DFT results

crystal; symmetry; functional; remark; formation energy from the elements [eV atom⁻¹]; lab value
Ag2LaLiP2; P-3m1; MACE-MPA-0 (machine-learned potential); -; -0.72; -
Bi4S5Te; C2/m; PET-OMAD-S (machine-learned potential); -; -0.27; -
Mg5PdSn; P4/mmm; SG4; -; -0.32; -
AuF4Rh; Cmmm; HSE06+D3(BJ); -; -1.13; -
CdAl2O4 (cadmium aluminum oxide); P-42m; r²SCAN+D3(BJ); doubtful: it includes the strain energy of another functional's geometry; -2.56; CdAl2O4 (phase not stated): formation enthalpy = -458.8 kcal/mol (298 K)
LiPtSiY; F-43m; RPA@r²SCAN; -; -0.83; -
NaCaAs; F-43m; DFT (PBEsol); -; -0.85; -
Ca2SSe3TeZn3; Cm; HSE06 hybrid DFT; -; -1.22; -